PET-OMat-S (machine-learned potential) predicts that Fe2Ni3Cu [P4/mmm] has a lowest optical phonon at the zone centre (negative if imaginary) of 106.5 cm⁻¹.

PET-OMat-S (machine-learned potential) gives ScAgZn₂ [No. 216] a lowest optical phonon at the zone centre (negative if imaginary) of 112.3 cm⁻¹.